At the r2SCAN+D3(BJ)+SOC level, the ordered Mg0.5Zn0.5Se(010) surface [No. 26] (14.2 Å film) shows an electron affinity of 3.5 eV. At the mBEEF level, the Pb3Se2Te(110) surface [No. 10] (11.4 Å film) shows an electron affinity of 4.2 eV. At the r²SCAN level, the Ag2CuPS4(100) surface [No. 82] (11.1 Å film) shows an electron affinity of 3.9 eV. At the HSE06 level, the Ca2MgO3(010) surface [No. 71] (11.6 Å film) shows an electron affinity of 0.9 eV.